Calculated properties

Task: estimate the PBEsol result for an Au-for-Co substitution (Au$_{Co}$) in CoAl$_2$O$_4$ spinel (site fraction 1/4) (remark: doubtful: the moment doesn't fit the electron count, so bands are partly filled on this k-mesh).
Answer: net spin moment of the cell 2.535 μB and largest spin moment on one atom 2.571 μB

Q: What does r2SCAN give for a S-for-N substitution (S$_{N}$) in AgNO$_2$ in No. 44 (site fraction 1/8)?
A: The net spin moment of the cell is 1 μB and the largest spin moment on one atom is 0.136 μB.

Task: estimate the LDA result for a Co-for-Fe substitution (Co$_{Fe}$) in epsilon-FeSi (dopant: Co, 25%) (remark: doubtful: the moment doesn't fit the electron count, so bands are partly filled on this k-mesh).
Answer: net spin moment of the cell 2.065 μB and largest spin moment on one atom 0.637 μB

Q: What does optB88-vdW give for a neutral Pb vacancy (V$_{Pb}$) in inverse perovskite Sr$_3$PbO (calculated in a cell of 40 atoms) (remark: doubtful: a missing or small moment may come from starting with too little spin, or none)?
A: The net spin moment of the cell is 0.000 μB and the largest spin moment on one atom is 0.000 μB.